Computed values

Calculations on Ta2Si3C5 [R3m, No. 160] with WC yield a DOS within ~0.4 eV of EF of 0.300 states/eV per atom.